{"compound": "Bi2 F7 Rb1", "space_group": "C2/m", "method": "r2SCAN+rVV10", "theoretical density [g/cm^3]": 7.24, "formation energy ΔEcp relative to the most competing phases [meV/atom]": 45, "crystal binding energy relative to isolated atoms [eV per atom]": 3.94}
{"compound": "K3Mn2P2F", "space_group": "I4/mmm", "method": "DFT-r2SCAN", "theoretical density [g/cm^3]": 2.81, "formation energy ΔEcp relative to the most competing phases [meV/atom]": 33, "crystal binding energy relative to isolated atoms [eV per atom]": 3.30}
{"compound": "phosphoryl fluoride (POF3)", "space_group": "P-3m1", "method": "PBE+D3", "theoretical density [g/cm^3]": 2.19, "expt.": "POF3 (phase not stated): density = 1.7 g/cm³ (at the melting point)"}
{"compound": "thallium indium diselenide (TlInSe2)", "space_group": "Cmc2_1", "method": "optB86b-vdW", "theoretical density [g/cm^3]": 6.32, "expt.": "TlInSe2 (tetragonal, I4/mcm): density = 7.18 g/cm³ (single crystal, 293 K)"}